[ωB97M-V/SMD//B3LYP-D4] the transition state in the aqueous oxidation of the Si-Si bond of SiH(SiH3)2-SiH3 (a cluster model of silicon) by ClO⁻, 3 further explicit waters, etchant at 1 mol/L, one-step oxidation; at this point: 2 Si-O bonds form, Si-Si breaks and O-Cl breaks: Si-Si Wiberg bond order (bond to the leaving group) = 0.78, intrinsic atomic orbital charge on the central Si = -0.03 e, intrinsic atomic orbital charge on the leaving Si = 0.60 e, Si-O Wiberg bond order (forming bond) = 0.11
[harmonic transition-state theory on RPBE//rev-vdW-DF2] bond scission of adsorbed CH3C(CH3)OH that gives CH3C(CH2)OH* and H* on iridium (111): log10 of the forward rate constant in s⁻¹ (200 °C) = 7.6, log10 of the forward rate constant in s⁻¹ (300 °C) = 8.5, log10 of the forward rate constant in s⁻¹ (400 °C) = 9.1, log10 of the backward rate constant in s⁻¹ (300 °C, per site at unit coverages) = 6.2